First-principles data

formula	symmetry	case	theory	electron affinity [eV]
HgCd₃Se₄	Pmn2₁	(110) facet, d_slab = 11.3 Å	vdW-DF2	5.03